Computed values

Task: estimate the transition-state theory on optB88-vdW//r2SCAN+rVV10 result for the reaction [C4H9O3P]H* + HfCl4 → [C4H9O3P]HfCl3* + HCl at a full inhibitor layer of butylphosphonic acid (bound by BuPO3H2 + OH* → PC4H10O3* + H2O; 5.4 per nm²), less one molecule per cell, on amorphous Al2O3 with 7.2×10¹⁴ OH/cm² (10 Pa gas pressure, 1.11 nm² cell) (remark: not checked against measurements; one patch of a glass that a learned potential made; the reference layer relaxed to a lower form; the slab has a lower form; with estimated vibrations).
Answer: activation energy of the reaction from the adsorbed state, from the local Arrhenius slope at 250 °C 0.62 eV, decadic logarithm of the rate coefficient in s⁻¹ for reaction out of the adsorbed state at 250 °C 7.1 and log10 of the reaction probability per surface collision at 250 °C -1.5

Task: estimate the r2SCAN+rVV10 result for a free-standing (110) film of 5 cation layers cut from cubic (Fm-3m) ZrO2 (bare, held to its symmetry) (remark: the same calculation in HSE06 missed its lab check; keeps its phase only while its symmetry is held; the k-mesh can miss a band edge).
Answer: depth of the bulk valence band maximum below the average of the two surface vacuum levels 5.62 eV

Task: estimate the DFT-LDA result for monoclinic (P21/c) HfO2 with N on 3.12% of the anion sites and F on 3.12% of the anion sites (relaxed lattice, Hf32O60N2F2 simulation cell) (remark: not checked against measurements).
Answer: shortest lattice parameter of the pseudocubic cell 5.065 Å, intermediate pseudocubic lattice constant 5.137 Å and longest pseudocubic axis 5.229 Å

Q: What does TASK on r2SCAN geometries give for heavily doped InGaZnO4 (R3m) in which 1.4×10²¹ fluorine atoms per cm³ replace 2.78% of the oxygen atoms (crystal with Ga and Zn in separate layers, periodic array of neutral dopants, site beside 1 Ga and 3 Zn, at the undoped r2SCAN lattice, site symmetry m, no spin-orbit coupling) (remark: not checked against measurements; another form is close in energy, and other methods may prefer it)?
A: The number of free electrons per dopant atom is 1.

Q: What does HSE06 hybrid DFT give for tetragonal (P42/nmc) ZrO2 with In on 12.5% of the cation sites and Ta on 12.5% of the cation sites (stress-free, one quasi-random Zr24In4Ta4O64 cell) (remark: not checked against measurements; the tetragonal cell is distorted, and is tetragonal only on average)?
A: The shortest lattice parameter of the pseudocubic cell is 5.069 Å, the intermediate pseudocubic lattice constant is 5.090 Å and the longest pseudocubic axis is 5.311 Å.

Q: What does a mean-field microkinetic model on r2SCAN+rVV10//rev-vdW-DF2 (worse than guessing on published processes) give for thermal ALD of RhSi on Si-terminated MnP-type RhSi(011) (axes b < a < c) from RhH(PF3)4, then SiH3Cl (doses: 10 Pa for 2 s then 100 Pa for 10 s, with 5 s purges) (remark: this model missed its lab check; growth from the precursor alone may be false; no growth of RhSi, with solid SiP favoured; that may be false, as this functional puts deposition too far uphill; not yet steady)?
A: The net growth per cycle of rhodium at a deposition temperature of 100 °C is 0.00 atoms/nm², the net growth per cycle of silicon at a deposition temperature of 100 °C is 0.00 atoms/nm², the net growth per cycle of rhodium at a deposition temperature of 300 °C is 0.095 atoms/nm² and the net growth per cycle of silicon at a deposition temperature of 300 °C is 0.13 atoms/nm².

Task: estimate the rev-vdW-DF2 result for the elementary step CH2C(O)CC(CH)O* + * → CH2C(O)CC(C)O* + H* on Mo(110) (remark: not checked against measurements).
Answer: reaction energy relative to isolated adsorbed species, without coadsorbate interactions -0.36 eV

Q: What does HISS give for an O vacancy holding two H in amorphous In-Ga-Zn oxide (In:Ga:Zn = 1:2:1) (remark: a learned potential made the glass; not checked against measurements)?
A: The transition energy E(+2/0), standard deviation over sites is 0.19 eV and the std. dev. of ε(+2/0) across sites, each charge state taken after any hop to lower energy is 0.24 eV.

Task: estimate the PBE0-D3(BJ) result for gaseous AlMe2(OAc).
Answer: interatomic distance between the central aluminum atom and the carbon atom of the ligand 1.947 Å, interatomic distance between the central aluminum atom and the oxygen atom of the ligand 1.917 Å, intrinsic atomic orbital charge on the central Al 1.28 e and QTAIM atomic charge q(Al) at the central atom 2.39 e

Q: What does transition-state theory on PBE0-D3(BJ) give for the gas-phase reaction SiMe3(OtBu) → SiMe3(OH) + Me2C=CH2 (remark: not checked against measurements)?
A: The log10 of the high-pressure-limit rate constant in s⁻¹ at 200 °C is -11.8, the log10 of the high-pressure-limit rate constant in s⁻¹ at 300 °C is -7.3 and the log10 of the high-pressure-limit rate constant in s⁻¹ at 400 °C is -4.1.

Q: What does LAK on r2SCAN geometries give for an O atom (bonded to 2 Ga and 1 Zn; 3.23 Å from the defect) at an O vacancy (charge 0; the missing O was bonded to 1 In, 1 Ga and 2 Zn; nearest metals Ga at 1.6 Å, Zn at 1.8 Å, In at 2.2 Å, Zn at 2.6 Å and Ga at 3.5 Å) in InGaZnO4 (amorphous, low density, 5.53 g/cm³) (remark: such values missed their lab check; a learned potential made the glass)?
A: The ¹⁷O quadrupole coupling C_Q (eQV_zz/h) is 4.46 MHz.

Task: estimate the LAK result for CaZn2Ge2 (space group I4/mmm) (r2SCAN structure).
Answer: (ρ₀λ)_a, constant mean free path 23.4 ×10⁻¹⁶ Ω m², ρ₀λ product along c (constant mean free path approximation) 28.6 ×10⁻¹⁶ Ω m² and resistivity × mean free path (constant MFP, based on direction-averaged conductivity) 24.9 ×10⁻¹⁶ Ω m²

Q: What does LAK on r2SCAN geometries give for an H atom (neighbours Zn at 1.65 Å (which has 3 O), In at 2.16 Å (4 O); nearest O at 2.81 and 2.87 Å) at an O vacancy holding one H (charge 0; as H on metal; the missing O was bonded to 1 In, 1 Ga and 1 Zn; nearest metals Zn at 1.9 Å, In at 2.2 Å, Ga at 2.9 Å, Zn at 3.3 Å and Zn at 3.7 Å) in amorphous In-Ga-Zn oxide (In:Ga:Zn = 1:3:2) (remark: not checked against measurements; a learned potential made the glass; this form is never the stable one in HSE06)?
A: The isotropic part of the ¹H hyperfine tensor is 91 MHz, the weakest principal hyperfine coupling to the hydrogen-1 nucleus is 88.0 MHz, the principal ¹H hyperfine coupling constant of intermediate magnitude is 89.0 MHz and the ¹H A-tensor principal value (largest by absolute value) is 98.0 MHz.

Q: What does rev-vdW-DF2 give for splitting of CHCHCHCHCH* into co-products CHCHCH* and C2H2* on the (111) face of copper (remark: not checked against measurements)?
A: The reaction energy relative to isolated adsorbed species, without coadsorbate interactions is 0.82 eV.

Task: estimate the B3LYP-D4/C-PCM result for the first transition state in the aqueous oxidation of the Si-Si bond of Si(OSiH3)(SiH3)(OH)-SiH3 (a cluster model of silicon with oxygen) by peracetic acid (3 further explicit waters, etchant at 1 mol/L, multistep oxidation; at this point: Si-O forms and 3 H transfers).
Answer: Si–Si_LG distance (LG: leaving group) 2.370 Å, absolute value of the imaginary frequency 513 cm⁻¹, length of the forming Si–O bond 1.928 Å and angle of the bond being formed to the leaving-group bond 82 degrees

Task: estimate the ωB97X-D3(BJ) result for gaseous InCp⁻ (doublet, rearranged, anion of: (cyclopentadienyl)indium) (remark: more diffuse functions might bind the anion more; the ion is at best metastable).
Answer: ZPE correction 2.224 eV